Computed values

Calculations on MgZnCd4O6 (space group Cm) with HSE03 yield a calculated E_gap of 1.55 eV.
Calculations on the (0001) surface of LiAg2 (space group P-3m1) (6.9 Å film) with WC+SOC yield a calculated E_gap of 0.00 eV.
With hybrid DFT (HSE06), we obtain for chalcopyrite MgGeAs2 a calculated E_gap of 1.27 eV.
Calculations on a 2D sheet of InGaSe2 with HSE06@PBE yield a calculated E_gap of 2.07 eV.
With DFT (PBEsol), we obtain for the (110) face of ZnTe (8.7 Å thin film) a calculated E_gap of 1.70 eV. Experiment gives bulk ZnTe (sphalerite, F-43m) a band gap of 2.25 eV (at Γ).
Calculations on AuBeSb (space group P63mc) with DFT (PBEsol) yield a calculated E_gap of 0.00 eV.
With DFT (PBEsol), we obtain for the (0001) surface of InCu3O2 (space group R-3m) (13.0 Å film) a calculated E_gap of 0.28 eV.
With DFT (PBE), we obtain for CoIr3C (space group P4/mmm) a calculated E_gap of 0.00 eV.